## periclase (MgO), Pt interstitial, in the lowest form on its migration path
PBEsol results
remark: not checked against measurements
V_rel (q = +2, EF = VBM): 35.6 Å³
V_rel (q = +2, EF = CBM): 55.1 Å³

## gaseous Ge(GeH3)Cl3, name: trichloro(germyl)germane
G0W0@ωB97X-D3(BJ)//ωB97X-D3(BJ) results
ionization energy of occupied level 7, counted from the highest, degenerate levels grouped: 17.6 eV
ionization energy of occupied level 8, counted from the highest, degenerate levels grouped: 19.7 eV

## amorphous phase of In-Ga-Zn-O with 10:1:1 cation stoichiometry, In atom (bonded to 5 O; 3.27 Å from the defect) at interstitial H (charge +1; as a hydroxyl; nearest metals In at 2.7 Å, In at 2.7 Å, In at 2.9 Å, Zn at 3.1 Å and In at 3.1 Å)
r2SCAN results
remark: not checked against measurements; a learned potential made the glass; without the cell's charged background, about 0.2 eV higher per unit of positive charge; with the core hole its sign may differ
In 1s binding energy shift without final-state effects, relative to the In average in the defect-free film: 0.51 eV
initial-state In 1s core-level binding energy shift relative to the same atom in the defect-free structure: -0.05 eV

## fluorinated hexagonal (wurtzite) ZnO(10-10) with a surface F density of 11.9 nm⁻², C atom (in C2H6Al; bonded to 3 H and Al) of reacted AlMe2Cl (split into C2H6Al (on F, O and Zn) and Cl (on Zn)), coverage 0.75 per nm²
r²SCAN ΔSCF on r²SCAN+rVV10 geometries results
remark: not checked against measurements; the surface is metastable, as it has a lower form; other products may be lower
C 1s core-electron binding energy shift (ΔCEBE) relative to C attached to 3 H and Al in an isolated (CH3)2AlCl molecule: -0.96 eV
initial-state contribution to the C 1s core-level shift relative to C bonded to 3 H and Al in gaseous AlMe2Cl: 0.01 eV
relaxation part of the C 1s core-level binding-energy shift relative to C with 3 H and Al neighbors in isolated gas-phase (CH3)2AlCl: -0.97 eV

## individual cobalt atom adsorbed on the (111) surface of silver under an equibiaxial compressive strain of 3%
transition-state theory on PBEsol with r²SCAN+rVV10's prefactor results
remark: not checked against measurements; only a scale, as the barrier is under 3 kT
single-path hopping rate in the most favourable direction at 25 °C: 2.4e+11 s⁻¹
single-path hopping rate in the most favourable direction at 100 °C: 3.7e+11 s⁻¹
single-path hopping rate in the most favourable direction at 250 °C: 6e+11 s⁻¹
single-path hopping rate in the most favourable direction at 400 °C: 7.8e+11 s⁻¹

## reaction Al(N(CH3)2)3* → Al(N(CH3)2)2* + N(CH3)2* on Al-terminated RuAl(100) precovered with 1.9 Me-amd per nm², 1.61 nm² cell, Me-amd: N,N'-dimethylacetamidinate
harmonic transition-state theory on optB88-vdW//rev-vdW-DF2 results
remark: the same calculation in rev-vdW-DF2 missed its lab check on clean surfaces' barriers; may be too fast, as any rise to the separated fragments isn't counted
200 °C forward rate constant, log10(k/s⁻¹): 4.8
300 °C forward rate constant, log10(k/s⁻¹): 6.3
400 °C forward rate constant, log10(k/s⁻¹): 7.3
log10(reaction probability per collision from the gas) at 300 °C, site blocking by the layer ignored: 0.0

## adsorbed Ti(CH3)Cl3 reacting with adsorbed H to give adsorbed Ti(CH3)Cl2 plus adsorbed HCl on the Al-terminated (110) surface of Al3Ti precovered with 17.1 H per nm², 1.4 nm² cell
optB88-vdW//rev-vdW-DF2 results
remark: the same calculation in rev-vdW-DF2 missed its lab check on clean surfaces' barriers; the barrier may be too high, as the path starts above the reactants' lowest state; the surface itself rearranges; the layer rearranges into a higher form than its reference, and a lower one may exist; the search may have missed a lower arrangement of the layer; a lower path, on which other bonds change too, may exist; it binds differently on the clean surface
change in apparent activation energy relative to the clean surface, both measured from the gas phase: 1.63 eV

## adsorbate-free W(110), C atom (bonded to H and 2 C, and to 3 W of the surface; one of 2 alike) of intact adsorbed MgCp2, coverage 0.88 per nm²
RPBE ΔSCF on r²SCAN+rVV10 geometries results
remark: its lab check passed, but had no case like this; partly dissociated, with a bond stretched by over 18%
C 1s core-level binding energy (CLBE, Fermi-level reference, aligned to one measured peak): 284.74 eV

## (100) surface of β-ZrF4 with one ZrF4 unit added, reaction Zr* + NMe3(g) → Zr(NMe3)* at the added Zr atom (originally bonded to 6 F), 1.54 nm² cell
HSE06-D3(BJ)//r²SCAN+rVV10 results
remark: not checked against measurements
ΔE_rxn for the ligand-uptake step: -1.45 eV

## H_i near the HfO2/GaN(0001) interface, 2.5 Å into the GaN from interface 1, the Ga face, (0001), of GaN against HfO2, bonded to 1 N at charge +1, bonded to 3 Ga at charge -1
HSE06 results
remark: one site in one model
integrated spin density in charge state -1: 0.00 Bohr magnetons
nearest-neighbour distance of the H atom (H–Ga), q = -1: 1.788 Å
IAO-based partial atomic charge on H at total charge -1: -0.24 e

## the reaction SiH2CH3* → SiHCH3* + H* on Si-terminated ZrSi2(021) (axes c < a < b)
optB88-vdW//rev-vdW-DF2 results
remark: the same calculation in rev-vdW-DF2 missed its lab check
forward activation barrier from the adsorbed reactant: 0.57 eV

## Ge (Fd-3m), phosphorus replacing germanium at the Shockley partial of 90° character, Burgers vector 1/6⟨112⟩, line along ⟨110⟩, glide plane (111), core structure: glide set, with the single-period reconstruction, one defect per 16.1 Å of line
HSE06 on r²SCAN geometries results
remark: not checked against measurements; an electronic state is unsure
equilibrium charge state q at the dislocation core for EF = E_VBM + Eg/2: -1 e
stable q (bulk site, EF − EV = Eg/2): 1 e
Fermi level above the bulk VBM at which the defect at the core changes between charge states +1 and -1: 0.37 eV

## Pt (Fm-3m), F interstitial at the 60° 1/2⟨110⟩ dislocation, Burgers vector 1/2⟨110⟩, line along ⟨110⟩, glide plane (111), one defect per 8.3 Å of line
r²SCAN on PBEsol geometries results
remark: this method missed its lab check in other metals
defect–dislocation binding energy, positive for attraction: 2.69 eV

## Al8SbAs7 (F-43m), H-for-Sb substitution, an ordered alloy
r²SCAN with HSE06 band edges results
most positive stable charge: 2 e
lowest thermodynamically stable charge state: 0.00 e

## diamond (C), C self-interstitial, charge -1, D2 but nearly D2d symmetry
PBEsol at r²SCAN's lattice results
shortest C–C bond length at the defect: 1.299 Å

## product complex of the gas-phase ligand exchange Ti(N(CH3)2)2Cl2 + AlCl3 → Ti(N(CH3)2)Cl3 + Al(N(CH3)2)Cl2, singlet
ωB97X-D3(BJ) results
Al-N internuclear distance for the bond formed in going from reactants to products: 1.91 Å
Mayer bond order (MBO) of the Al–N bond created during the reaction: 0.69

## 4H-SiC, Cl-As pair (Cl_C–As_Si), 4H polytype, charge +1, spin 1/2, on the hexagonal site of C and the hexagonal site of Si, about Cs symmetry, nucleus: Si with 4 C at 1.89 to 1.90 Å, 2.65 Å from the atom with the most spin
HSE06 results
atomic spin population (Voronoi partitioning): 0.054 electrons
site-projected net spin of p character (PAW sphere): 0.001 electrons
d-orbital spin population in the atom's PAW sphere: 0.014 electrons

## CH3CCHC(CH2)O on θ-CuAl2(101), Al/Cu termination
rev-vdW-DF2 results
smallest bond length between C of the adsorbate and Al of the surface: 1.99 Å
smallest bond length between O of the adsorbate and Al of the surface: 1.94 Å
smallest bond length between C of the adsorbate and Cu of the surface: 2.18 Å
largest C-C bond length inside the adsorbate: 1.51 Å
internal C-O bond length of the adsorbate: 1.36 Å

## hydroxylated monoclinic HfO2(-111), with 2.3 terminal OH and 2.3 bridging OH per nm², reaction O-BCl2* + H2O → O-BCl(OH)* + HCl (co-reactant's ligand exchange; following O-H* + BCl3 → O-BCl2* + HCl; the grafted B is bonded to two O of the surface), 1.31 nm² cell
RPBE//r²SCAN+rVV10 results
remark: r2SCAN+rVV10 missed its lab check on barriers; the barrier may be largely the molecule's release from another site; the reference surface relaxed to a lower form
Ea (from the adsorbed state): 1.22 eV
TS energy relative to isolated reactants: 0.57 eV

## dimerized Si0.5Ge0.5(100) (2×1) with one H adsorbed on every dimer atom, recoil ejection of Ge from the surface, kick along the outward normal to the Ge atom, which has 3 Ge-Ge and 1 Ge-Si bonds to the surface and lies 2.66 Å below the highest atom, 1.22 nm² cell at 0 K
r²SCAN molecular dynamics results
remark: not checked against measurements; it probably has to squeeze past another atom; a weaker kick sends it skimming sideways, and might free it in the end; from the kinematics of one elastic head-on hit from behind, so not a sputtering threshold
minimum incident He ion energy to reach the recoil threshold: 55.1 eV
minimum incident Ne ion energy to reach the recoil threshold: 16.0 eV
minimum incident Ar ion energy to reach the recoil threshold: 11.9 eV
minimum incident Kr ion energy to reach the recoil threshold: 11.0 eV
minimum incident Xe ion energy to reach the recoil threshold: 11.9 eV
electron beam energy at the knock-on threshold: 283 keV

## bulk GaN (P63mc) in which arsenic occupies 6.25% of the nitrogen positions (impurity density 2.7×10²¹ cm⁻³), periodic array of neutral dopants, at the undoped r2SCAN lattice, no spin-orbit coupling
r2SCAN results
remark: not checked against measurements
electron–dopant scattering potential (rms matrix element × cell volume) for states 0.61 Å⁻¹ apart and 1.21 eV from the band edge: 52 eV Å³

## non-crystalline In-Ga oxide of metal composition In:Ga = 2:1, In atom (bonded to 6 O at 2.07 to 2.23 Å), defect-free, quenched sample 8
HSE06 on r²SCAN geometries results
remark: such values missed their lab check, which had only other elements; a learned potential made the glass
C_Q (e²qQ/h) of ¹¹⁵In: 180 MHz

## tetragonal GeO2, Cd-for-Ge substitution, in its lowest form at each charge
DD-r²SCAN results
remark: not checked against measurements
ε(-/2-) − Ev: 2.01 eV
pressure coefficient of ε(-1/-2) − EV: 15 meV/GPa
pressure coefficient of the energy separation from the (-1/-2) level up to the CBM: 37 meV/GPa

## 6-atom Zn cluster on bare Ta-terminated θ-TaN(0001), lowest form found, unreacted with the surface
PBEsol results
remark: the same calculation in r2SCAN+rVV10 missed its lab check; a larger cell may hold a lower, longer shape
binding energy per atom relative to isolated adatoms (positive = bound): 0.07 eV
dissociation energy for loss of one atom as an isolated adatom: 0.15 eV
energy per metal atom referenced to the bulk phase of the metal: -0.55 eV
E_bind per atom, free-atom reference (positive = stable): 2.13 eV
energy cost of dividing into two surface-bound clusters with 4 and 2 atoms: 0.43 eV
energy cost of dividing into two surface-bound clusters with 3 and 3 atoms: 0.43 eV

## zinc-blende InP (F-43m), Bi on In's site, net spin 0 μB at charge +2 and 1 μB at charge +1
HISS + one-dimensional multiphonon theory with HSE06 coupling results
remark: from an extrapolated curve; other routes probably dominate; such values missed their lab check badly, and real capture can be far faster
σn(T = 300 K) for direct multiphonon capture of an electron at a defect of charge +2: 2.9e-23 cm²

## a-Al2O3-coated a-In3GaZn2O8, Zn atom (bonded to 3 O at 1.88 to 1.92 Å; 5.3 Å from the defect's centre; 1.6 Å into the amorphous In3GaZn2O8 from the interface) at an In vacancy with added H (charge +1; spin moment 1 μB; 1.6 Å into the amorphous In3GaZn2O8 from the interface) in a stack
HSE06 results
remark: one small model of the interface; the passivant doesn't stay bonded at the defect
q_IAO(Zn) in the ground state: 1.51 e

## non-crystalline In-Ga oxide of metal composition In:Ga = 1:1, O atom (neighbours Ga at 1.88 Å (which has 4 O), Ga at 1.98 Å (5 O), In at 2.20 Å (5 O), In at 2.61 Å (5 O); 2.25 Å from the defect) at an O vacancy (charge 0; the missing O was bonded to 3 In and 1 Ga; nearest metals In at 1.7 Å, In at 2.0 Å, In at 2.4 Å, Ga at 2.4 Å and Ga at 3.4 Å)
HSE06 ΔSCF on r²SCAN geometries results
remark: not checked against measurements; a learned potential made the glass
O 1s BE shift vs. mean O BE of the defect-free film: -0.13 eV

## monoclinic ZrO2 (P2_1/c), Y-for-Zr substitution, net spin 2 μB at charge +1 and 1 μB at charge 0, in a metastable form at charge +1
HSE06 results
remark: the same atoms are lower as another defect; the host itself traps this carrier about as well
ε(+/0) − Ev: 0.27 eV
Ec − ε(+/0): 5.02 eV

## InGaZnO4 (R3m) with P on 11.1% of the Zn sites (1.4×10²¹ cm⁻³), crystal with Ga and Zn in separate layers, periodic array of neutral dopants, at the undoped r2SCAN lattice, site symmetry m, no spin-orbit coupling
LAK on r²SCAN geometries results
remark: the same calculation in HSE06 missed its lab check; the host is distorted throughout the cell; another form is close in energy, and other methods may prefer it
calculated carrier-induced bandgap shift at matched electron density (undoped host, uniform neutralising background): 0.017 eV
optical band gap widening (undoped host, same electron concentration, jellium background): 1.343 eV
m*e,opt of the undoped host at matched carrier density with jellium compensation: 0.465 m0
unscreened ħω_p (undoped host, same electron count, jellium background): 2.01 eV

## IrSi (Pnma), V_Si–Cl complex, Cl next to 6 Ir and 2 Si, including the vacancy's formation, Cl taken from Cl2 gas, removed Si referred to the pure element
r2SCAN results
remark: not checked against measurements
energy of solution ΔE_sol (ZPE not included): 3.74 eV
zero-point-corrected energy of solution ΔE_sol: 3.76 eV

## Rh interstitial in a-MgAl2O4, charge +1, mean over cells
r2SCAN results
remark: not checked against measurements; a learned potential made the glass; a lower path may be missing
energy barrier to migrate 10 Å from the most stable site: 2.23 eV

## Si2N2O (Cmc2_1), P-P pair (P_Si–P_Si), charge -2, C1 symmetry, local vibrational mode: the 2nd highest of 2, mostly of atoms other than the defect's P, in a phonon gap
HSE06 at r²SCAN's lattice results
remark: its lab check passed, but had no case like this
harmonic wavenumber: 830 1/cm